Simulation summary

Formula	Symmetry	Case	Functional	Remark	Result
GaAl3P4	P-43m, no. 215	Ir_{Ga} defect, ordered compound, μi set to the pure elements	r2SCAN with HSE06 band edges	not checked against measurements	ΔHf (EF = E_VBM + Eg/2) 2.38 eV; lowest-formation-energy charge state at midgap 0.00 e
a single Ag adatom on diamond(111), with one H on each top C atom	-	-	transition-state theory on PBEsol	the same calculation in r2SCAN+rVV10 missed its lab check on barriers; a barrier under about 0.01 eV isn't resolved; the prefactor is assumed, and may be tenfold off; only a scale, as the barrier is under 3 kT	hopping rate per path in the easiest direction at 25 °C 4.7e+12 s⁻¹; hopping rate per path in the easiest direction at 100 °C 6.3e+12 s⁻¹; hopping rate per path in the easiest direction at 250 °C 9.3e+12 s⁻¹; hopping rate per path in the easiest direction at 400 °C 1.2e+13 s⁻¹
quartz (silicon dioxide)	P3221, no. 154	(P_{Si} + P_{Si}) complex, M_tot = 1 μ_B at q = -1, M_tot = 0 μ_B at q = -2, metastable state at q = -1	HSE06	one charge is never the lowest (negative U); one vibration describes it poorly; such values missed their lab check	Huang–Rhys factor in charge state -1, starting from the geometry of charge state -2 75; effective vibrational quantum ħΩ at charge -1 along the generalized coordinate Q between charge states -1 and -2 20 meV; Huang–Rhys factor in charge state -2, starting from the geometry of charge state -1 64; effective vibrational quantum ħΩ at charge -2 along the generalized coordinate Q between charge states -1 and -2 25 meV; PL band width W(0 K) for hole capture by the -2 state 0.56 eV
polar orthorhombic (Pca21) ZrO2 with Ba on 6.25% of the cation sites and compensating vacancies on 3.12% of the O sites	-	clamped to the polar phase's (111) plane at -2% biaxial strain, in its own lowest orientation, one quasi-random Zr30Ba2O62 cell	LDA	not checked against measurements	energy relative to the polar orthorhombic Pca2_1 film 0.0 meV per formula unit
reaction NiCp(NO)* → Ni(cyclo[CCHCHCHCH])(NO)* + H* on Ni-terminated δ-Ni2Si(100) (axes b < a < c) precovered with 2.9 N(CH3)2 per nm²	-	slab area 1.05 × 10⁻¹⁴ cm² per cell	harmonic transition-state theory on rev-vdW-DF2	this method missed its lab check on clean surfaces' barriers; the layer rearranges into a higher form than its reference, and a lower one may exist; an adsorbate's ring lies on the surface, and has nearly left its metal; the surface itself rearranges; may be too fast, as any rise to the separated fragments isn't counted	lg(k_fwd/s⁻¹) at 200 °C 3.9; lg(k_fwd/s⁻¹) at 300 °C 5.8; lg(k_fwd/s⁻¹) at 400 °C 7.1
dissociation of adsorbed CHNH2 into CNH2* and H* on Al-terminated Ni2Al3(10-11)	-	-	optB88-vdW//rev-vdW-DF2	not checked against measurements	ΔE_rxn (species adsorbed separately) 0.04 eV
interstitial Cl in a-InGaZnO4 cooled at a rate of 270 K ps⁻¹	-	charge -1, as a chloride ion, with Cl bonded to In at 2.53 Å, In at 2.71 Å	r2SCAN	a learned potential made the glass	ω_max of the defect (harmonic, host fixed) 231 cm-1; Bader charge q_Bader of that Cl -0.66 e
monoclinic zirconium oxide	-	Ta_{Zr} defect, spin-1/2 center with charge 0 and roughly C1 symmetry	PBEsol on HSE06 geometries	-	combined contribution of all oxygen atoms to the net spin magnetisation 0.28 electrons; combined contribution of all tantalum atoms to the net spin magnetisation 0.48 electrons; combined contribution of all zirconium atoms to the net spin magnetisation 0.24 electrons
silicon oxycarbide (amorphous, 9 at% C, 0 at% H, model formula Si42C10O64)	-	reaction Si-O + HBr → Si-Br + H-O of one molecule with one Si-O bond, one representative site, d(Si–O) = 1.66 Å, ∠Si–O–Si = 129°, attacked Si bound to 3 O + 1 C, leaving O to 2 Si	r2SCAN+rVV10	the glass is a bond-switching model; the attacked bond doesn't fully break	theoretical band gap Eg at Γ for the transition structure 4.63 eV; theoretical cell bandgap at the Γ point after the reaction 4.70 eV
initially bare Pd(111), after adsorbing 3.8 Cl per nm²	-	removal of one surface atom as Pd(g), 0.79 nm² cell	rev-vdW-DF2//r2SCAN+rVV10	not checked against measurements; an upper bound; its electronic state is in doubt; r2SCAN+rVV10's magnetism here may be an artefact	E_removal (easiest site found, any ligands from the surface) 4.70 eV
reaction Rh(CH2CHCH2)(CO)2* → Rh(CH2CHCH2)(CO)* + CO* on Si-terminated MnP-type RhSi(011) (axes b < a < c) precovered with 3.8 CH2CHCH2 per nm²	-	slab area 1.58 × 10⁻¹⁴ cm² per cell	harmonic transition-state theory on optB88-vdW//rev-vdW-DF2	the same calculation in rev-vdW-DF2 missed its lab check on clean surfaces' barriers; the layer has a lower arrangement that the search missed; the layer rearranges into a higher form than its reference, and a lower one may exist; may be too fast, as any rise to the separated fragments isn't counted	lg(k_fwd/s⁻¹) at 200 °C 10.7; lg(k_fwd/s⁻¹) at 300 °C 11.3; lg(k_fwd/s⁻¹) at 400 °C 11.7
decomposition of adsorbed BH2N(C(CH3)(NCH3))(CH3) to adsorbed N,N'-dimethylacetamidinate and adsorbed BH2 over Co(0001)	-	Me-amd: N,N'-dimethylacetamidinate	optB88-vdW//rev-vdW-DF2	the same calculation in rev-vdW-DF2 missed its lab check	apparent activation energy relative to the gas-phase reactant -1.50 eV
diffusion of the interstitial N along the coincidence interface of C54 TiSi2(001) with Si-terminated 3C-SiC(111)	-	coincidence cell of 3:7 surface cells, in-plane misorientation 10.7°, SiC slab strained by 1.6% and 1%, a axis shortest and c axis longest	RPBE	the same calculation in r2SCAN missed its lab check; an idealized interface	point-defect segregation energy from bulk TiSi2 (negative if exothermic) -2.38 eV
4H-carborundum	-	(V_{Si} + S_{C}) complex, on a hexagonal Si lattice site and a quasi-cubic C lattice site, total spin moment 1 μB in the +1 charge state and 2 μB in the 0 charge state	DD-r2SCAN	the spin is unsure; may be a broken-symmetry spin state; such barriers missed their lab check, and real ones can be far lower	classical hole trapping barrier from configuration-coordinate potential energy curves, defect charge 0 before capture 0.78 eV; Eb (Marcus), hole capture, q = 0 0.91 eV
amorphous In-Ga-Zn oxide (In:Ga:Zn = 1:2:1)	-	In atom (bonded to 4 O; to 6 O without the defect; 3.44 Å from the defect) at an O vacancy (charge +2; the missing O was bonded to 1 In and 2 Ga; nearest metals Ga at 2.1 Å, Ga at 2.3 Å, In at 3.2 Å, In at 3.4 Å and Ga at 3.5 Å)	r2SCAN	not checked against measurements; a learned potential made the glass; the structure isn't a minimum in HSE06; includes a lasting rearrangement of the glass; without the cell's charged background, about 0.2 eV higher per unit of positive charge; with the core hole its sign may differ	initial-state ΔBE(In 1s) vs. the In mean in the defect-free film 0.51 eV; initial-state ΔBE(In 1s) vs. the same atom without the defect 0.50 eV
single Pt adatom on monolayer MoSe2	-	-	HSE06//r2SCAN+rVV10	the same calculation in r2SCAN+rVV10 missed its lab check on barriers	surface migration energy by the hopping mechanism, easiest direction 0.636 eV
clean Au(100) surface after uptake of 8.9 I atoms/nm²	-	removal of one surface atom as AuI3(g), periodic surface cell, 1.34 nm² in area	r2SCAN+rVV10	not checked against measurements; a rebuilt layer, which a real surface needn't reach; an upper bound	E_removal (easiest site found, any ligands from the surface) 1.98 eV
Zn2SnO4	P4122	Be on Zn's site, on the 4a site with 6 O neighbours at a mean 2.13 Å	DD-RSH-CAM	the carriers may be the host's own; a charge may not be stable	highest stable charge state 2 e
adsorbate-free Ni(111)	-	C atom (in C2H5Zn; bonded to 3 H and C) of the adsorbed product of the step ZnEt2 → ZnEt* + Et*, areal coverage of 1.20 per square nanometer	PBEsol ΔSCF on r2SCAN+rVV10 geometries	its lab check passed, but had no case like this; the product may have lower forms; the hole is probably overscreened in this small cell; a charge-transfer final state, so the main line may lie higher	C 1s core-level binding energy (CLBE, Fermi-level reference, aligned to one measured peak) 284.18 eV
ruthenium monoaluminide (RuAl)	Pm-3m, no. 221	rhodium diffusing by the vacancy mechanism, Ru-site substitutional–vacancy pair, vacancy also on the Ru site	optB86b-vdW on r2SCAN geometries	not checked against measurements	Eb(solute–vacancy), with Eb > 0 for attraction 0.05 eV
β-Si3N4(0001) with a mixed termination of 6.0 OH nm⁻² and 6.0 NH nm⁻²	-	etch step (*N)SiF3 + HF(g) → *NH + SiF4(g) (HF breaking the last Si-N back bond, with a neighbouring group of the surface as the proton's relay; once the site has reacted with 2 HF), simulation box with 1.50 nm² in-plane area	r2SCAN+rVV10	the surface is metastable, as it has a lower form	O–H distance of the newly created bond at the product geometry 0.96 Å; N–H distance of the newly created bond at the product geometry 1.01 Å
Ga7AlAs8	F-43m, no. 216	Fe_{i} defect, ordered phase of the alloy	HSE06	a lower state may be missing; a further charge may be stable; this method missed its lab check	lowest value of q among the stable charge states 0.00 e
reaction Ni(CH3CH(CH2)CH3)Cl* + H* → NiCl* + CH3CH(CH3)CH3* on Al-terminated NiAl(100)	-	-	harmonic transition-state theory on RPBE//rev-vdW-DF2	-	log10 of the forward rate constant in s⁻¹ at 200 °C, per site at unit coverages 5.0; log10 of the forward rate constant in s⁻¹ at 300 °C, per site at unit coverages 6.5; log10 of the forward rate constant in s⁻¹ at 400 °C, per site at unit coverages 7.6; log10 of the reverse rate coefficient in s⁻¹ per surface site at 300 °C, for unit coverages of the reacting species 5.5
non-crystalline Ga-Zn oxide of metal composition Ga:Zn = 1:2	-	O atom (bonded to 1 Ga and 3 Zn at 1.89 to 2.29 Å), non-defective cell, melt-quench realization 4	r2SCAN with semicore states	such values missed their lab check; a learned potential made the glass	oxygen-17 quadrupolar coupling C_Q 2.89 MHz
gaseous PtBr2(CO)	-	name: dibromo(carbonyl)platinum	binary-encounter-Bethe (BEB) theory on G0W0 levels//ωB97X-D3(BJ)	not checked against measurements	70 eV total electron ionisation (EI) cross-section 17.4 Å²; 100 eV total electron ionisation (EI) cross-section 16.7 Å²; 200 eV total electron ionisation (EI) cross-section 13.2 Å²; 500 eV total electron ionisation (EI) cross-section 7.72 Å²; 1000 eV total electron ionisation (EI) cross-section 4.68 Å²
NH3* → NH2* + H* on Ir(211) precovered with 1.8 CH2CHCH2/nm²	-	slab area 1.09 × 10⁻¹⁴ cm² per cell	rev-vdW-DF2	not checked against measurements	ΔE_rxn (species adsorbed separately) -0.69 eV
zinc(II) sulfide (ZnS)	F-43m, no. 216	under [100] uniaxial tensile stress	r2SCAN	past the first instability in r2SCAN	lateral strain ε_lat parallel to [010] at 32.5% axial extension -7.4 %; lateral strain ε_lat parallel to [010] at 35% axial extension -7.6 %; lateral strain ε_lat parallel to [010] at 37.5% axial extension -7.8 %; lateral strain ε_lat parallel to [010] at 40% axial extension -7.9 %; lateral strain ε_lat parallel to [010] at 42.5% axial extension -8.0 %; lateral strain ε_lat parallel to [010] at 45% axial extension -8.1 %
otherwise clean InAs(110) surface	-	reaction Al(CH3)2* → AlCH3* + CH3(g) (desorption of a radical) at a surface As atom, slab model with a 1.57 nm² lateral cell	r2SCAN+rVV10	-	d(Al–C) before cleavage 1.95 Å
sapphire (aluminium oxide)	-	vanadium replacing aluminum, total magnetic moment 2 μB for q = 0 and 3 μB for q = -1	r2SCAN	such values missed their lab check	structural relaxation energy of the q = 0 state from the atomic positions of the q = -1 state 1.12 eV; Huang–Rhys factor in charge state 0, starting from the geometry of charge state -1 12; effective vibrational quantum ħΩ at charge 0 along the generalized coordinate Q between charge states 0 and -1 84 meV; structural relaxation energy of the q = -1 state from the atomic positions of the q = 0 state 1.12 eV; Huang–Rhys factor in charge state -1, starting from the geometry of charge state 0 13; effective vibrational quantum ħΩ at charge -1 along the generalized coordinate Q between charge states 0 and -1 82 meV
tantalum mononitride (TaN)	P-62m, no. 189	Fe_{Ta} defect, lowest-energy inequivalent site	RPBE on r2SCAN geometries	not checked against measurements; may not be converged with the cell's size	heat of solution of iron (references: bulk Fe and bulk Ta) 2.27 eV
reactant complex of the gas-phase protolysis NbH3Cp2 + HCOOH → NbH3(HCOO)Cp + CpH	-	spin singlet	PW6B95-D3(BJ)//ωB97X-D3(BJ)	not checked against measurements	enthalpy relative to the separated reactants at 298 K -36.7 kJ/mol
SiGe	F-43m, no. 216	Si primary knock-on atom (PKA), [-1 0.15 0.55] recoil in a 144-atom cell at 0 K, 4-fold Ge coordination, launched 46° from the vector to a bonded neighbour, initial line of flight passing 1.1 Å from the Ge atom 4.5 Å ahead	r2SCAN molecular dynamics	-	maximum PKA displacement at a recoil energy of 6.91 eV 2.20 Å; maximum PKA displacement at a recoil energy of 8.29 eV 2.56 Å; maximum PKA displacement at a recoil energy of 9.95 eV 2.92 Å; maximum PKA displacement at a recoil energy of 11.9 eV 3.20 Å; maximum PKA displacement at a recoil energy of 14.3 eV 3.38 Å; maximum PKA displacement at a recoil energy of 17.2 eV 3.48 Å